Calculated properties

Si at the Σ11 (113)[1-10] symmetric tilt grain boundary in bcc Mo, one solute atom per 0.99 nm² / r2SCAN meta-GGA (remark: not checked against measurements) / solute energy at the fracture surface, left in place after cleavage, relative to substitutional solution in bulk Mo (negative = segregates): -1.65 eV